First-principles data

With DFT-r2SCAN, we obtain for the barium titanium sulfide BaTi4S8 [#166] a density of states within about 0.4 eV of the Fermi level of 0.534 states/eV per atom.

Calculations on a substitutional Li impurity at the Ag site (site 1 of 3) in intermetallic Ag5Cu4 [#146] (1 of 20 replaced) with DFT-PBEsol yield a density of states within about 0.4 eV of the Fermi level of 0.286 states/eV per atom.

Calculations on a substitutional Sc impurity at the W site in WO2 (tungsten dioxide) [#225] (1 of 8 replaced) with r²SCAN+SOC yield a density of states within about 0.4 eV of the Fermi level of 1.037 states/eV per atom.

Calculations on a substitutional Ga impurity at the Co site (site 1 of 2) in intermetallic Ta2Ru3Co3 [#25] (1 of 12 replaced) with DFT-r2SCAN yield a density of states within about 0.4 eV of the Fermi level of 0.988 states/eV per atom.

Calculations on a neutral Ru vacancy defect (4-fold site) in lutetium ruthenium germanide Lu4Ru7Ge6 [#229] (34-atom host supercell) with r²SCAN+SOC yield a density of states within about 0.4 eV of the Fermi level of 0.713 states/eV per atom.

With DFT-HSE06, we obtain for a substitutional Sr impurity at the La site in intermetallic La3Ru2 [#167] (1 of 18 replaced) a density of states within about 0.4 eV of the Fermi level of 0.469 states/eV per atom.

With DFT-PBEsol, we obtain for intermetallic Ti2VPd9 [#123] a density of states within about 0.4 eV of the Fermi level of 0.654 states/eV per atom, a spin polarisation near the Fermi level of 54.08 % and a largest spin moment on one atom of 1.478 μB.

With HISS, we obtain for ordered Zr3In0.75Ga0.25 [#123] a density of states within about 0.4 eV of the Fermi level of 0.706 states/eV per atom.

With r²SCAN+SOC, we obtain for intermetallic Nb5Mo4Al [#123] a density of states within about 0.4 eV of the Fermi level of 0.626 states/eV per atom.

Calculations on a neutral Ga-on-Pt antisite in intermetallic Rh6PtGa [#12] (32-atom host supercell) with DFT-HSE06 yield a density of states within about 0.4 eV of the Fermi level of 0.723 states/eV per atom.

Calculations on a substitutional Sb impurity at the Ge site (4-fold site) in barium gold indium germanide Ba2AuIn4Ge3 [#21] (1 of 9 replaced) with r²SCAN+SOC yield a density of states within about 0.4 eV of the Fermi level of 0.362 states/eV per atom.

Calculations on Zn substituting for Cu in Cu2NiAsS4 [I-42m] (1 in 8) with DFT-PBEsol yield a density of states within about 0.4 eV of the Fermi level of 0.520 states/eV per atom.

With r²SCAN+SOC, we obtain for Mg substituting for Al in β1-Cu3Al [Fm-3m] (1 in 8) a density of states within about 0.4 eV of the Fermi level of 0.262 states/eV per atom.

With DFT-r2SCAN, we obtain for InAu2Sb [Cm] (remark: doubtful) a density of states within about 0.4 eV of the Fermi level of 0.335 states/eV per atom.

With DFT (LDA), we obtain for a neutral Mg-on-Al antisite in intermetallic CaMg8Al4 [#12] (26-atom host supercell) a density of states within about 0.4 eV of the Fermi level of 0.377 states/eV per atom.

Calculations on intermetallic Nb2FeZn [#65] with vdW-DF-C09 yield a density of states within about 0.4 eV of the Fermi level of 0.942 states/eV per atom.

With DFT-r2SCAN, we obtain for Pb substituting for V in rutile VO2 [P42/mnm] (1 in 8) a density of states within about 0.4 eV of the Fermi level of 0.349 states/eV per atom, a spin polarisation near the Fermi level of 98.35 %, a net spin moment of the cell of 7 μB and a largest spin moment on one atom of 1.075 μB.

With r²SCAN+D3(BJ)-ATM, we obtain for a neutral N vacancy (site 2 of 4) in Ti3V2CN4 [I4mm] (50-atom cell) a density of states within about 0.4 eV of the Fermi level of 0.456 states/eV per atom.

With HSEsol, we obtain for intermetallic Mo2IrCo [#123] a density of states within about 0.4 eV of the Fermi level of 0.465 states/eV per atom.

With HISS, we obtain for a neutral Sc-on-Ga antisite (next to 2 Co, 7 Ga and 2 Sc) in intermetallic Sc2CoNiGa10 [#123] (28-atom host supercell) a density of states within about 0.4 eV of the Fermi level of 0.258 states/eV per atom.

Calculations on a substitutional Pb impurity at the Al site (site 1 of 3) in intermetallic Ag4Al3 [#107] (1 of 15 replaced) with mBEEF yield a density of states within about 0.4 eV of the Fermi level of 0.324 states/eV per atom.

Calculations on intermetallic Y3Pt2Au3 [#157] with DFT-r2SCAN yield a density of states within about 0.4 eV of the Fermi level of 0.528 states/eV per atom.

With DFT-r2SCAN, we obtain for intermetallic Au2CuSn4 [#12] a density of states within about 0.4 eV of the Fermi level of 0.366 states/eV per atom.

With HSE12s, we obtain for a neutral Y vacancy defect (next to 3 As and 3 S) in As2PS3Y6 [#2] (36-atom host supercell) a density of states within about 0.4 eV of the Fermi level of 0.236 states/eV per atom.

With DFT-r2SCAN, we obtain for a neutral Ga-on-Fe antisite (site 4 of 4) in intermetallic Hf3Fe8Ga [#8] (36-atom host supercell) a density of states within about 0.4 eV of the Fermi level of 0.560 states/eV per atom, a spin polarisation near the Fermi level of -19.22 %, a net spin moment of the cell of 44.39 μB and a largest spin moment on one atom of 2.455 μB.

Calculations on the AsSc2Te (11-20) surface [#194] (3.9 Å thin film) with DFT-r2SCAN yield a density of states within about 0.4 eV of the Fermi level of 0.660 states/eV per atom.

Calculations on In4Ga2SbP5 [C2/m] with DFT-r2SCAN yield a density of states within about 0.4 eV of the Fermi level of 0.413 states/eV per atom and an energy of mixing from In2GaSb3 and In2GaP3 in the C2/m structure of 13.75 meV/atom.

With DFT (LDA), we obtain for a substitutional S impurity at the As site (next to 1 Al and 3 Ga) in AlAsGa2N2 [#156] (12.5% S doping) a density of states within about 0.4 eV of the Fermi level of 0.128 states/eV per atom.

Calculations on Yb9Si13Ge2 [R3] (far pair) with r²SCAN+SOC (remark: doubtful) yield a density of states within about 0.4 eV of the Fermi level of 3.483 states/eV per atom.

With DFT-r2SCAN, we obtain for a substitutional Zr impurity at the La site in intermetallic SrLaY2Co [#10] (1 of 6 replaced) a density of states within about 0.4 eV of the Fermi level of 1.081 states/eV per atom.

Calculations on S substituting for N in MoN [P3m1] (1 in 18) with DFT-r2SCAN yield a density of states within about 0.4 eV of the Fermi level of 0.529 states/eV per atom.

Calculations on a neutral vanadium vacancy defect (site 1 of 3) in hafnium vanadium oxide HfV3O8 [#8] (36-atom host supercell) with DFT-HSE06 yield a density of states within about 0.4 eV of the Fermi level of 0.000 states/eV per atom, a net spin moment of the cell of 4 μB and a largest spin moment on one atom of 0.840 μB.